r²SCAN run on orthorhombic TiNbGe [No. 25] finished: lattice parameter a = 3.684 Å, unit-cell parameter b = 3.704 Å, cell parameter along the c axis = 7.315 Å, crystallographic density Dx = 7.102 g/cm3, average nearest-neighbor distance ⟨dNN⟩ = 2.635 Å
MS1 run on rhombohedral ordered Cd0.5Zn0.5Te [No. 160], [1-100]–[0001] shear strain: +2.25% finished: strain-induced change in total energy = 1.310 meV atom⁻¹, tangential stress = 0.376 GPa
r²SCAN run on trigonal ordered Cs1.5Na0.5Mo0.5W0.5O4 [No. 156] finished: formation energy = -2.32 eV atom⁻¹
HSE06 run on cubic Sr2YFeO6 [No. 225] (remark: not the ground state; without LO-TO splitting) finished: top zone-centre optical mode = 789 cm^-1